Computed values

DFT (r2SCAN) run on cubic BeCd3Te4 (space group P-43m) finished: lattice thermal conductivity κ_a at 300 K from r2SCAN BTE calculations = 4.69 W/(m·K), κ_ph(300 K) parallel to b from the Peierls–Boltzmann equation at the r²SCAN level = 4.69 W/(m·K), lattice thermal conductivity along [001] at 300 K obtained by solving the BTE with r2SCAN force constants = 4.69 W/(m·K), Λ_50 at 300 K (phonon BTE, r2SCAN) = 77.1 nm, isotope-pure κ_ph at T = 300 K, averaged over directions (BTE, r2SCAN) = 4.80 W/(m·K), proportion of heat-carrying phonon scattering due to four-phonon interactions in an r2SCAN BTE calculation at 300 K = 21.1 %